Relaxed structures from a DFT study of interstitial O near the interface of SiO2 on Si(001) under 1.5% biaxial tension

They can include metastable forms and reference structures, such as a clean host or a free molecule. Learned potentials proposed many of the starting structures, and made any amorphous part.

A periodic cell (H6O70Si133, charge +1, net moment 1 μB), relaxed in HSE06:
209
Lattice="11.0519 0 0 0 11.0519 0 0.5807 0.1501 29.684" pbc="T T T"
O 2.831 8.341 0.183
O 8.423 2.773 0.284
Si 4.435 4.208 0.628
Si 1.671 7.238 0.602
Si 3.956 9.476 0.628
Si 1.285 1.301 0.686
Si 7.553 7.537 0.749
Si 9.261 9.277 0.698
Si 7.329 1.63 0.759
Si 9.543 3.847 0.853
Si 2.853 5.535 1.85
Si 8.417 5.646 1.947
Si 0.047 8.357 1.932
Si 5.643 8.36 1.92
Si 2.828 0.05 1.96
Si 5.727 2.85 2.035
Si 8.4 11.038 2.059
Si 11.09 2.665 2.152
Si 4.269 6.906 3.232
Si 4.257 1.439 3.276
Si 1.488 4.173 3.282
Si 7.049 4.282 3.341
Si 9.834 6.921 3.341
Si 1.411 9.735 3.288
Si 6.926 9.742 3.36
Si 9.748 1.312 3.471
Si 2.873 2.81 4.647
Si 2.819 8.303 4.551
Si 8.378 8.323 4.645
Si 5.582 0.083 4.688
Si 8.395 2.848 4.672
Si 0.142 5.542 4.691
Si 5.624 5.599 4.69
Si 0.1 11.029 4.777
Si 4.141 9.71 5.906
Si 1.488 1.421 6.013
Si 6.988 1.493 5.977
Si 4.255 4.193 6.004
Si 9.801 4.17 6.034
Si 1.52 6.938 6.004
Si 7.016 6.972 6.03
Si 9.741 9.656 6.063
Si 5.509 8.37 7.246
Si 8.372 0.123 7.297
Si 2.845 11.08 7.348
Si 5.628 2.833 7.368
Si 11.171 2.78 7.393
Si 2.896 5.569 7.384
Si 8.413 5.56 7.376
Si 11.164 8.279 7.383
Si 6.78 9.912 8.475
Si 4.224 1.44 8.66
Si 9.792 1.381 8.733
Si 1.56 4.117 8.711
Si 7.058 4.159 8.717
Si 9.927 6.781 8.738
Si 4.3 6.946 8.723
Si 1.504 9.666 8.701
O 7.648 8.813 9.274
Si 5.558 0.122 10.032
Si 2.92 2.772 10.077
Si 8.421 2.774 10.088
Si 0.215 5.436 10.089
Si 5.709 5.549 10.076
Si 2.889 8.309 10.071
Si 11.189 11.027 10.072
Si 8.654 8.017 10.252
Si 1.573 1.335 11.396
Si 7.004 1.396 11.408
Si 4.35 4.136 11.41
Si 9.854 4.103 11.444
Si 1.572 6.851 11.411
Si 9.875 9.6 11.447
Si 4.288 9.707 11.39
Si 7.122 6.791 11.529
Si 11.256 2.703 12.729
Si 5.701 8.316 12.676
Si 8.361 10.968 12.656
Si 2.994 5.509 12.761
Si 11.208 8.174 12.763
Si 2.928 11.049 12.827
Si 5.685 2.79 12.852
Si 8.492 5.435 12.875
Si 9.775 1.281 13.901
Si 1.524 9.539 14.039
Si 1.618 4.088 14.065
Si 4.381 6.968 14.058
Si 7.023 9.637 14.095
Si 4.306 1.407 14.231
Si 9.853 6.849 14.21
Si 7.104 4.143 14.254
Si 11.065 10.873 15.225
Si 8.566 2.651 15.382
Si 11.318 5.425 15.44
Si 2.915 8.247 15.406
Si 5.868 5.809 15.496
Si 8.4 8.277 15.469
Si 5.714 11.042 15.506
Si 3.114 2.998 15.588
O 1.056 0.87 15.927
Si 10.311 3.658 16.61
Si 4.293 4.67 16.7
Si 4.143 9.736 16.712
Si 9.549 9.859 16.717
Si 7.434 1.122 16.755
Si 1.85 6.605 16.753
O 2.38 2.596 17.044
Si 0.861 2.007 17.061
Si 7.042 7.2 17.073
O 8.498 11.016 17.249
O 3.079 5.64 17.263
H 3.231 10.663 17.439
O 5.137 4.013 17.925
O 6.91 2.022 18.011
H 9.889 4.051 17.968
O 1.066 7.238 18.032
O 10.167 9.058 18.002
Si 5.526 8.643 18.198
O 0.364 1.226 18.382
Si 6.445 3.43 18.668
O 7.673 4.504 18.678
O 9.688 6.522 18.762
Si 10.767 7.748 18.758
Si 8.117 6.067 18.931
O 6.13 9.933 19.032
O 4.918 7.624 19.334
Si 11.147 1.216 19.972
O 5.966 3.125 20.161
O 11.18 8.245 20.237
O 9.552 1.158 20.311
O 0.766 2.567 20.521
O 7.833 6.341 20.515
Si 5.816 10.518 20.519
O 4.852 0.76 20.563
O 0.735 10.888 20.552
O 3.372 2.9 20.774
Si 4.699 7.776 20.939
Si 4.85 2.32 21.006
O 1.76 4.971 21.124
O 7.231 10.985 21.117
O 3.172 7.336 21.247
Si 11.116 9.555 21.192
Si 1.917 3.348 21.339
O 5.061 9.318 21.324
Si 8.776 0.235 21.409
O 9.551 9.87 21.478
O 5.664 6.807 21.789
Si 2.44 6.126 22.041
Si 7.137 6.178 21.975
O 7.062 4.625 22.45
O 5.335 2.536 22.534
O 0.815 9.236 22.576
O 8.862 0.999 22.818
O 1.68 2.893 22.864
O 3.584 5.329 22.861
O 1.395 6.743 23.103
O 7.893 7.027 23.13
Si 6.297 3.528 23.379
H 2.099 3.371 23.583
Si 0.712 8.082 23.699
O 10.232 7.757 24.02
O 7.311 2.587 24.218
Si 8.22 1.246 24.266
O 5.389 4.358 24.433
Si 4.016 5.196 24.396
Si 8.763 7.317 24.462
O 7.354 10.975 24.689
O 4.203 6.659 25.042
O 2.789 4.356 25.058
O 1.419 8.582 25.051
O 9.47 1.519 25.259
O 8.862 5.926 25.305
O 8.147 8.527 25.373
O 5.622 8.913 25.451
H 2.867 10.627 25.455
Si 7.044 9.693 25.646
O 0.804 2.771 25.871
Si 4.699 7.751 26.128
Si 2.229 9.486 26.119
Si 10.366 2.293 26.347
Si 2.081 3.651 26.326
O 9.571 3.672 26.724
Si 9.136 5.244 26.743
O 3.395 8.507 26.741
O 3.206 2.716 27.012
O 5.44 4.187 27.141
O 7.011 10.347 27.144
O 5.551 6.887 27.225
O 1.203 10.079 27.242
O 1.648 4.83 27.332
O 10.348 6.09 27.449
O 10.617 1.189 27.526
O 5.426 1.478 27.474
O 7.756 5.381 27.577
Si 4.653 2.881 27.705
Si 6.163 5.494 27.796
Si 6.232 0.257 28.186
Si 11.265 10.915 28.216
Si 0.601 5.598 28.278
O 10.131 9.908 28.821
O 1.423 6.803 28.989
H 7.834 7.43 29.007
O 5.189 10.376 29.013
O 7.306 0.975 29.161
O 4.451 3.207 29.285
H 2.417 2.369 29.373
O 11.098 4.536 29.355
O 5.87 5.428 29.4
O 1 0.328 29.553

A periodic cell (H12O139Si266), relaxed in HSE06:
417
Lattice="11.0519 11.0519 0 -11.0519 11.0519 0 0.5807 0.1501 29.684" pbc="T T T"
O -8.203 8.327 0.183
O 2.851 8.319 0.182
O -2.607 2.75 0.282
O -2.616 13.808 0.287
Si 1.691 7.217 0.62
Si -7.078 9.457 0.647
Si 3.975 9.451 0.643
Si 4.451 15.25 0.646
Si 1.691 18.276 0.624
Si -1.772 9.259 0.714
Si -9.736 12.333 0.72
Si 1.302 12.337 0.704
Si -6.59 15.24 0.655
Si -1.754 20.311 0.739
Si -3.479 7.515 0.766
Si -3.705 12.663 0.779
Si 7.353 12.661 0.775
Si -3.467 18.561 0.787
Si -1.487 3.823 0.864
Si -1.497 14.88 0.868
Si 2.876 5.515 1.858
Si -5.388 8.342 1.928
Si 0.067 8.338 1.936
Si 5.664 8.338 1.931
Si 2.871 16.576 1.86
Si -2.612 5.618 1.951
Si -8.195 11.074 1.988
Si 2.848 11.079 1.964
Si 5.748 13.881 2.034
Si -2.614 16.66 1.98
Si 0.089 19.392 1.968
Si -2.633 11.019 2.066
Si 8.422 11.021 2.074
Si -5.302 13.872 2.057
Si 0.057 2.647 2.162
Si 0.054 13.706 2.155
Si -6.762 6.889 3.248
Si 4.292 6.881 3.248
Si 1.514 4.147 3.293
Si -1.195 6.896 3.344
Si -9.588 9.711 3.345
Si 1.429 9.717 3.297
Si -6.765 12.46 3.31
Si 4.272 12.476 3.279
Si 1.503 15.212 3.289
Si -3.985 4.259 3.35
Si -4.103 9.722 3.372
Si 6.943 9.726 3.371
Si -3.985 15.291 3.386
Si -1.196 17.953 3.358
Si -1.283 12.348 3.479
Si 9.777 12.341 3.49
Si 2.839 8.283 4.549
Si -8.159 8.285 4.613
Si -2.649 8.297 4.643
Si 2.889 13.845 4.644
Si -2.655 19.357 4.649
Si -2.638 2.819 4.672
Si 0.165 5.516 4.69
Si -5.413 5.569 4.683
Si -5.431 11.098 4.722
Si 5.597 11.117 4.688
Si -8.153 13.836 4.66
Si -2.638 13.841 4.714
Si -5.41 16.62 4.705
Si 0.161 16.575 4.698
Si 0.124 11.019 4.766
Si 0.131 22.064 4.793
Si 4.145 9.704 5.906
Si -1.226 4.14 6.032
Si -4.016 6.934 6.021
Si 1.542 6.914 6.004
Si 7.023 6.964 6.038
Si -6.806 9.67 6.008
Si -9.529 12.449 6.038
Si 1.497 12.467 6.015
Si 6.995 12.531 5.982
Si -6.778 15.215 6.027
Si -1.241 15.21 6.041
Si 4.26 15.231 6.006
Si 1.534 17.975 6.015
Si -1.281 9.643 6.05
Si -4.029 12.47 6.05
Si -1.298 20.697 6.07
Si 5.517 8.367 7.24
Si -2.626 5.529 7.346
Si 2.851 11.071 7.342
Si 8.383 11.155 7.301
Si 0.142 2.761 7.394
Si 2.914 5.548 7.385
Si -5.405 8.313 7.366
Si 0.131 8.268 7.355
Si -8.165 11.053 7.369
Si -2.642 11.064 7.38
Si -5.398 13.845 7.383
Si 0.128 13.823 7.389
Si 5.635 13.867 7.361
Si -2.629 16.599 7.375
Si 2.899 16.598 7.381
Si 0.126 19.318 7.383
Si 6.778 9.909 8.477
Si 1.534 4.145 8.717
Si -1.237 6.886 8.697
Si 4.301 6.951 8.722
Si -4.033 9.692 8.721
Si 1.495 9.669 8.694
Si -6.779 12.447 8.692
Si -1.25 12.432 8.737
Si 9.79 12.434 8.732
Si 4.22 12.491 8.658
Si -3.992 15.208 8.722
Si 1.552 15.167 8.716
Si 7.049 15.213 8.706
Si -1.127 17.834 8.737
Si 4.289 17.974 8.731
Si 1.506 20.714 8.707
O 7.604 8.782 9.285
Si 0.142 5.509 10.048
Si -2.634 8.271 10.014
Si 5.557 11.174 10.024
Si 2.884 8.313 10.057
Si 0.137 11.034 10.065
Si -5.419 11.093 10.052
Si -8.126 13.818 10.062
Si -2.631 13.82 10.089
Si 2.914 13.818 10.065
Si 8.413 13.831 10.074
Si 0.21 16.488 10.087
Si -5.34 16.602 10.068
Si 5.687 16.587 10.063
Si 2.89 19.355 10.072
Si 0.136 22.078 10.064
Si -2.403 19.066 10.245
Si -1.23 4.149 11.412
Si -3.981 6.911 11.407
Si 1.53 6.878 11.385
Si -1.27 9.63 11.365
Si -6.795 9.726 11.4
Si 4.272 9.719 11.379
Si -9.503 12.414 11.383
Si 1.562 12.397 11.391
Si -4.062 12.464 11.423
Si 6.991 12.461 11.4
Si -6.724 15.205 11.399
Si -1.21 15.163 11.443
Si 4.328 15.187 11.406
Si 1.555 17.91 11.411
Si -1.192 20.662 11.436
Si -3.935 17.847 11.527
Si 8.351 10.982 12.645
Si 0.177 2.738 12.696
Si 2.961 5.527 12.733
Si 0.09 8.209 12.696
Si -5.39 8.335 12.674
Si 5.689 8.324 12.66
Si -2.7 10.997 12.662
Si 0.197 13.762 12.723
Si -2.601 5.528 12.782
Si -8.154 11.075 12.816
Si 2.914 11.06 12.814
Si -5.395 13.861 12.85
Si 5.666 13.852 12.843
Si 2.979 16.564 12.757
Si 0.141 19.235 12.758
Si -2.57 16.491 12.876
Si -1.287 12.358 13.908
Si 9.758 12.367 13.879
Si 1.59 4.108 14.043
Si 4.348 6.986 14.03
Si 1.47 9.564 13.993
Si 1.499 20.616 14.028
Si -4.056 9.66 14.082
Si 7.002 9.655 14.077
Si 1.599 15.148 14.063
Si 4.353 18.033 14.053
Si -1.232 6.883 14.168
Si -6.78 12.478 14.227
Si 4.281 12.474 14.225
Si -3.97 15.21 14.249
Si 7.084 15.258 14.188
Si -1.216 17.915 14.206
Si -0.002 10.895 15.225
Si 11.046 10.907 15.209
Si 8.535 13.745 15.334
Si 0.235 5.451 15.403
Si 2.873 8.268 15.367
Si -2.508 13.718 15.382
Si 0.25 16.486 15.436
Si 2.892 19.321 15.397
Si -5.207 5.827 15.487
Si 5.836 5.83 15.48
Si -2.672 8.303 15.455
Si 8.381 8.3 15.46
Si -5.363 11.06 15.499
Si 5.691 11.053 15.492
Si 3.081 3.021 15.575
Si 3.096 14.064 15.59
O 1.04 0.895 15.924
O 1.057 11.927 15.933
Si -0.774 3.686 16.575
Si -0.758 14.719 16.608
Si 4.263 4.695 16.681
Si 1.818 6.627 16.716
Si -6.925 9.748 16.712
Si 4.109 9.745 16.689
Si -1.527 9.881 16.709
Si 9.525 9.893 16.696
Si -3.644 12.19 16.744
Si 7.407 12.209 16.715
Si 4.274 15.745 16.695
Si 1.829 17.677 16.735
Si 0.831 2.042 17.046
O 2.347 2.635 17.041
Si -4.025 7.218 17.058
Si 7.013 7.222 17.053
Si 0.849 13.072 17.057
O 2.365 13.666 17.054
O 3.046 5.666 17.242
O -2.579 11.035 17.249
O 8.482 11.063 17.221
O 3.059 16.718 17.259
H -7.834 10.671 17.448
H 3.205 10.675 17.423
H -1.199 4.08 17.933
O -5.952 15.086 17.916
O 5.106 15.096 17.938
O 1.04 7.263 18.001
O -0.916 9.082 18.004
O -4.176 13.092 18.001
O 6.885 13.107 17.977
H -1.168 15.109 17.973
O 1.041 18.319 18.012
O -0.91 20.149 17.992
Si -5.535 8.652 18.19
Si 5.494 8.652 18.179
O 0.338 1.269 18.376
O 0.355 12.294 18.385
Si -4.639 14.503 18.648
O -3.402 4.524 18.68
Si -0.304 7.767 18.739
Si 6.422 14.503 18.655
O -3.409 15.576 18.66
O -1.391 17.603 18.737
Si -0.312 18.829 18.731
O -1.381 6.54 18.76
Si -2.954 6.087 18.923
Si -2.961 17.14 18.909
O -4.926 9.938 19.032
O 6.099 9.942 19.019
O -6.132 7.633 19.338
O 4.901 7.633 19.329
Si 0.077 1.234 19.963
Si 0.089 12.277 19.972
O -5.111 14.201 20.148
O 0.127 8.254 20.22
O 5.959 14.175 20.151
O 0.105 19.311 20.218
O -1.506 12.219 20.318
O 9.536 12.226 20.313
O 0.751 2.575 20.535
O -3.227 6.354 20.514
Si -5.239 10.525 20.514
Si 5.802 10.522 20.508
O -10.335 10.9 20.534
O 0.76 13.624 20.532
O -3.223 17.396 20.504
O 0.729 10.896 20.553
O -6.201 11.821 20.556
O 4.836 11.814 20.567
O -7.694 13.947 20.788
O 3.368 13.96 20.782
Si -6.35 7.785 20.94
Si 4.698 7.779 20.934
Si -6.207 13.381 20.999
Si 4.847 13.376 21.002
O 1.759 4.974 21.136
O -3.826 10.993 21.121
O 7.22 10.99 21.101
O 1.757 16.029 21.13
Si 0.059 9.556 21.18
Si 0.05 20.617 21.174
O 3.174 7.336 21.257
O -5.996 9.329 21.326
O 5.059 9.321 21.323
Si 1.913 14.406 21.346
O 3.176 18.392 21.25
Si 1.906 3.35 21.35
Si -2.279 11.286 21.409
Si 8.761 11.295 21.404
O -1.507 9.867 21.465
O 9.54 9.88 21.473
O -5.386 6.821 21.801
O 5.667 6.811 21.784
Si -3.914 6.184 21.976
Si -3.911 17.231 21.966
Si 2.441 17.184 22.043
Si 2.444 6.127 22.051
O -3.994 4.629 22.449
O -3.987 15.678 22.444
O -5.71 13.589 22.525
O 5.34 13.588 22.529
O 0.809 9.235 22.566
O 0.809 20.296 22.555
O -2.183 12.035 22.825
O 8.846 12.05 22.818
O 1.666 2.9 22.876
O 3.586 5.33 22.871
O 1.676 13.954 22.872
O 3.58 16.383 22.866
O 1.398 6.748 23.11
O -3.151 7.021 23.136
O 1.395 17.807 23.1
O -3.15 18.074 23.124
Si -4.747 14.578 23.373
Si 6.298 14.58 23.378
H 2.095 3.369 23.596
H 2.09 14.434 23.594
Si 0.715 8.09 23.699
Si 0.714 19.15 23.689
O -0.816 7.764 24.025
O -0.817 18.825 24.015
O -3.734 13.633 24.208
O 7.31 13.639 24.22
Si -2.825 12.291 24.273
Si 8.217 12.295 24.273
Si 4.021 5.184 24.406
O -5.655 15.403 24.43
O 5.385 15.406 24.431
Si 4.014 16.245 24.401
Si -2.281 7.312 24.47
Si -2.282 18.368 24.459
O -3.692 10.97 24.699
O 7.349 10.972 24.693
O 1.429 8.599 25.042
O 4.208 17.709 25.041
O 1.431 19.658 25.031
O 2.799 4.33 25.06
O 4.207 6.643 25.058
O 2.788 15.407 25.064
O -2.17 5.922 25.31
O -1.574 12.57 25.261
O 9.473 12.566 25.259
O -2.169 16.979 25.301
O -2.901 8.521 25.379
O 8.148 8.524 25.366
O -5.424 8.907 25.46
O 5.625 8.9 25.465
H -8.167 10.633 25.475
H 2.893 10.623 25.475
Si -4.002 9.688 25.66
Si 7.045 9.688 25.654
O 0.817 2.748 25.885
O 0.814 13.816 25.882
Si -6.347 7.743 26.136
Si 4.703 7.737 26.146
Si -8.815 9.488 26.124
Si 2.238 9.484 26.129
Si 2.093 3.635 26.338
Si 2.092 14.696 26.34
Si -0.678 2.277 26.357
Si -0.678 13.339 26.357
O -1.469 3.662 26.721
O -7.656 8.496 26.738
O 3.394 8.492 26.746
O -1.473 14.722 26.718
Si -1.899 16.297 26.744
Si -1.9 5.236 26.751
O -7.831 13.76 27.026
O 3.224 13.759 27.007
O 7.021 10.342 27.148
O -5.596 15.228 27.146
O 5.455 15.226 27.142
O -5.494 6.873 27.224
O 5.553 6.874 27.242
O 1.207 10.077 27.242
O -4.032 10.339 27.155
O 1.203 21.122 27.24
O 1.655 4.825 27.323
O 1.662 15.872 27.347
O -0.681 17.136 27.442
O -0.438 1.166 27.528
O -0.69 6.077 27.459
O -0.433 12.23 27.528
O -5.614 12.517 27.477
O 5.437 12.518 27.491
O -3.287 5.372 27.571
O -3.284 16.436 27.566
Si -6.381 13.922 27.721
Si 4.666 13.923 27.718
Si -4.875 16.533 27.812
Si 6.173 16.533 27.805
Si 0.219 10.906 28.23
Si 11.278 10.903 28.236
Si -4.81 11.299 28.206
Si 6.245 11.296 28.206
Si 0.616 5.582 28.293
Si 0.613 16.643 28.295
O -0.908 9.893 28.829
O 10.161 9.89 28.852
O 1.444 6.78 28.999
H -3.195 7.411 29.021
O -5.854 10.364 29.023
O 5.206 10.352 29.018
O 1.435 17.843 29.005
H -3.172 18.456 29.041
O -3.735 12.021 29.169
O 7.326 12.009 29.169
O 0.063 4.504 29.35
O -6.571 14.247 29.297
O 4.456 14.262 29.289
H 2.469 2.351 29.419
H 2.44 13.397 29.385
O 0.039 15.576 29.352
O -5.152 16.456 29.413
O 5.883 16.469 29.403
O -10.016 11.381 29.547
O 1.011 11.375 29.556
